Simulation summary

Task: estimate the r2SCAN+rVV10 result for CuLu2TlTe4 (space group R3m).
Answer: ΔEf -1.05 eV per atom

Task: estimate the DFT-r2SCAN result for TiP2S7 (space group Fdd2).
Answer: average volume per atom 32.2 Å³ per atom

Task: estimate the r2SCAN+rVV10 result for K2Si4O9 (space group P63/m).
Answer: computed smallest direct band-gap energy Eg,dir 5.88 eV

Task: estimate the DFT-r2SCAN result for Ni2AcAs2 (space group I4/mmm).
Answer: ρ_calc 8.78 g/cm^3, energy relative to the most stable decomposition products 38 meV atom⁻¹, cohesive energy of the solid 4.56 eV per atom and N(EF) 0.61 per eV per atom

Q: What does r2SCAN+rVV10 give for germanium monosulfide (GeS) (space group C2/m)?
A: The ΔEf is -0.27 eV per atom.
Measurements on GeS (Pnma) find a formation enthalpy of -69 kJ/mol (298 K).

Task: estimate the r2SCAN+rVV10 result for Ba2H2BrF (space group P3m1).
Answer: energy relative to the most stable decomposition products 8 meV atom⁻¹

Task: estimate the DFT-r2SCAN result for zinc selenite (ZnSeO3) (space group P2_1/c).
Answer: ρ_calc 4.75 g/cm^3, energy relative to the most stable decomposition products 6 meV atom⁻¹ and cohesive energy of the solid 3.69 eV per atom
Measurements on ZnSeO3 (orthorhombic) find a density of 4.75 g/cm³ (calculated from X-ray cell).

Q: What does r2SCAN+rVV10 give for Sr2Ge2Bi (space group Cmmm)?
A: The net magnetic moment μ is 0.00 μB per atom.

Q: What does DFT-r2SCAN give for PbKF3 (space group R3c)?
A: The static relative permittivity is 11.5.

Task: estimate the DFT-HSE06 result for ZnCaF4 (space group I4_1/a).
Answer: computed smallest direct band-gap energy Eg,dir 7.84 eV

Task: estimate the r2SCAN+D3 result for NaNH2 (space group Fddd).
Answer: ρ_calc 1.53 g/cm^3 and energy relative to the most stable decomposition products -81 meV atom⁻¹
In the lab, it shows a density of 1.39 g/cm³ (298 K).

Task: estimate the DFT-r2SCAN result for TiScN2 (space group P4/mmm).
Answer: spectral width of the transparent region above the lowest plasmon frequency 0.00 eV, photon-energy span of the hyperbolic band 0.00 eV, chroma C* 9, CIE L* 49, a* (+ red, − green) 6 and CIELAB b* -6

Q: What does DFT-r2SCAN give for NiYCaH5 (space group Imm2)?
A: The ρ_calc is 4.02 g/cm^3, the cohesive energy of the solid is 3.41 eV per atom and the N(EF) is 0.203 per eV per atom.

Q: What does DFT-r2SCAN give for Cu3K3S4 (space group P-6m2) (wavelength: 633, thickness: 10)?
A: The minimum plasma frequency over polarization directions is 0.16 eV, the spectral width of the transparent region above the lowest plasmon frequency is 0.00 eV, the reflectivity R(λ = 633 nm) is 17 %, the Q_LSP (−ε′/ε″) at 633 nm is 0.00, the CIE L* is 43 and the a* (+ red, − green) is 16.

Task: estimate the DFT-r2SCAN result for SrLiB3S6 (space group Cc).
Answer: ΔEf -1.04 eV per atom

Q: What does DFT-r2SCAN give for NbTa2 (space group I4/mmm)?
A: The ρ_calc is 13.96 g/cm^3, the energy relative to the most stable decomposition products is 8 meV atom⁻¹, the cohesive energy of the solid is 7.45 eV per atom and the N(EF) is 1.30 per eV per atom.

Q: What does DFT-HSE06 give for MoRuGe (space group F-43m)?
A: The computed VBM–CBM gap is 0.09 eV.

Task: estimate the r2SCAN+rVV10 result for CaRu2Al2B (space group P4/mmm).
Answer: net magnetic moment μ 0.00 μB per atom

Task: estimate the r2SCAN+rVV10 result for HfCuCsTe3 (space group Cmcm).
Answer: ρ_calc 6.64 g/cm^3 and cohesive energy of the solid 4.11 eV per atom

Task: estimate the the Wannier-Mott model (on r2SCAN's masses and permittivity) result for BaKGeP2 (space group Fmmm).
Answer: Wannier-Mott exciton binding energy 0.135 eV and a_exc (Wannier-Mott) 7.7 Å

Task: estimate the PBEsol with the coupling to phonons result for Zr4CN3 (space group R-3m).
Answer: Sommerfeld coefficient 8.64 mJ/(mol K²)

Q: What does linear response in PBEsol give for RaPdHgIn2 (space group I4mm)?
A: The dimensionless e-ph coupling constant is 0.65.

Task: estimate the DFT-r2SCAN result for Bi2LiO5 (space group C2/c).
Answer: spectral width of the transparent region above the lowest plasmon frequency 1.00 eV, photon-energy span of the hyperbolic band 0.00 eV, chroma C* 12, CIE L* 41, a* (+ red, − green) -3 and CIELAB b* -11

Task: estimate the DFT-PBEsol result for Bi2AgZr6 (space group P-62m).
Answer: computed VBM–CBM gap 0.00 eV